Calculated properties

Compound & Case & Functional & Remark & Vacuum level of the positively polarized surface relative to the negatively polarized surface [eV] \\
\hline
vacuum-separated HfO$_{2}$ (001) slab containing 6 cation planes and constructed from the non-centrosymmetric orthorhombic structure (space group Pca2_1) & polar axis c, 1×2 cell, with 3 × (F⁻ added on the positive face and O replaced by F on the negative face) per 52 Å² cell & r2SCAN+rVV10 & not checked against measurements; it may have no barrier to the lower form; only metastable & -0.14 \\
unsupported w-AlN(0001) film (P6_3mc, 6 cation layers) & 2×2 cell, with 1 × (NH2⁻ added on the positive face and H⁺ added on the negative face) per 33 Å² cell & r2SCAN+rVV10 & not checked against measurements; unsure, as the film's gap is nearly or fully closed in r2SCAN+rVV10; without spin, though a triplet is lower in r2SCAN+rVV10; it may have no barrier to the lower form; sensitive to the arrangement of H; only metastable & -2.95 \\
vacuum-separated ZrO$_{2}$ (101) slab containing 8 cation planes and constructed from the non-centrosymmetric orthorhombic structure (space group Pca2_1) & polar axis c, with 1 HCl taken up on each face per 37 Å² cell, faces named by its polarization as cut & r2SCAN+rVV10 & not checked against measurements; the film left that phase as it relaxed, and what it became depends on the search; sensitive to the arrangement of H & 0.06 \\